We ran DFT-r2SCAN on YMn2Si2 (Fmmm) and found that its magnetization M is 0.89 Bohr magnetons per atom. We ran HSE06+D3(BJ) on CdI2-type hafnium diselenide (at 2 GPa) and found that its volume per atom is 22.4 Å^3/atom. When tetragonal Al3PSb2 (I-4m2) (-4.5% biaxial strain in the (001) plane) is calculated with DFT (LDA), the theoretical minimum vertical band gap is 0.665 eV. We ran HSE06+D3(BJ) on monoclinic WTa2S5Te (Cm) and found that its volume per atom is 19.0 Å^3/atom. We ran DFT-r2SCAN on rhombohedral CaCu4P2 (R-3m) (+1% biaxial strain in the (0001) plane, other dimensions held) (remark: without LO-TO splitting) and found that its ω_max(Γ) is 291 cm-1. When tetragonal Ti4RhAu (P4/mmm) is calculated with MACE-MPA-0 (machine-learned potential), the volume per atom is 16.2 Å^3/atom. When tetragonal MgZrRuAu (P4mm) is calculated with PET-OMat-S (machine-learned potential), the formation energy from the elements is -0.48 eV/atom. When hexagonal Co4PtNi (P6/mmm) (at 12 GPa) is calculated with EAM (force field), the volume per atom is 10.9 Å^3/atom. We ran PET-MAD-S 1.6 (machine-learned potential) on orthorhombic In4PBiSb2 (Amm2) and found that its volume per atom is 33.3 Å^3/atom. We ran HISS on triclinic In2SnS5 (P1) (on the lattice of In2SnSe5) and found that its theoretical VBM–CBM gap is 2.98 eV. We ran DFT-PBEsol on tetragonal Hf4AlP (I422) (remark: without LO-TO splitting) and found that its ω_max(Γ) is 362 cm-1. When orthorhombic LaAgPt2Zn2 (Cccm) (on the lattice of LaAgPt2Al2) is calculated with DFT-PBEsol, the DOS within ~0.4 eV of E_F is 0.473 states/eV per atom. When tetragonal TiRh2Ge2 (I4/mmm) (+3% biaxial strain in the (001) plane, other dimensions held) is calculated with DFT-HSE06, the theoretical VBM–CBM gap is 0.00 eV. When FrYSe2 (R-3m) (+0.8% uniaxial strain along [11-20]) is calculated with mBEEF, the volume per atom is 34.2 Å^3/atom. We ran DFT-HSE06 on tetragonal ordered In0.6Al0.4As (I-4m2) and found that its volume per atom is 26.1 Å^3/atom. We ran SevenNet-l3i5 (machine-learned potential) on orthorhombic ordered ScP0.8As0.2 (Immm) and found that its arithmetic mean of the Voigt and Reuss shear moduli is 34.39 GPa, its polycrystalline Young's modulus (Hill) is 91.76 GPa, its largest normal-mode wavenumber at the simulation cell's Brillouin-zone center is 287.5 cm-1, its Poisson's ratio (Voigt–Reuss–Hill average) is 0.334, its v_L (polycrystal) is 6.136 km s⁻¹ and its transverse sound velocity v_t of the polycrystalline aggregate is 3.063 km s⁻¹. We ran DFT-r2SCAN on monoclinic bismuth selenide (P21/m) (-4.5% biaxial strain in the (100) plane) and found that its lattice parameter a is 7.837 Å, its unit-cell parameter b is 3.975 Å, its c lattice constant is 9.915 Å, its crystallographic density D_x is 7.045 g/cm3, its mean nearest-neighbor separation is 2.818 Å and its shortest Bi nearest-neighbour distance is 2.810 Å. Experimentally, unstrained Bi2Se3 (trigonal, R-3m) has a density of 7.4 g/cm³. We ran DFT-HSE06 on tetragonal IrInO4 (I41md) and found that its DOS within ~0.4 eV of E_F is 0.218 states/eV per atom, its arithmetic mean of the Voigt and Reuss shear moduli is 72.25 GPa, its polycrystalline Young's modulus (Hill) is 195.2 GPa, its c11 is 411.7 GPa, its c12 is 44.34 GPa and its c13 is 166.4 GPa. When ZnSnN2 (R-3m) is calculated with DFT-r2SCAN, the volume per atom is 11.2 Å^3/atom. When orthorhombic Rh5Pt (Cmmm) is calculated with DFT-r2SCAN, the lattice parameter a is 3.822 Å, the unit-cell parameter b is 11.47 Å, the c lattice constant is 3.823 Å, the crystallographic density D_x is 14.05 g/cm3 and the mean nearest-neighbor separation is 2.676 Å. We ran AM05 on monoclinic NbMoSi4 (C2/m) (at 1.5 GPa) and found that its theoretical VBM–CBM gap is 0.00 eV. When Zr3CN2 (Immm) is calculated with PET-OMat-S (machine-learned potential), the compression modulus is 233 GPa. We ran r²SCAN+D3(BJ)-ATM+SOC on K4H4TeSSe2 (Cm) and found that its reciprocal of the direction-averaged inverse hole effective mass is 0.912 mₑ. When trigonal Mg2Pd3Sb (P-3m1) is calculated with DFT (LDA), the DOS within ~0.2 eV of E_F is 0.373 states/eV per atom.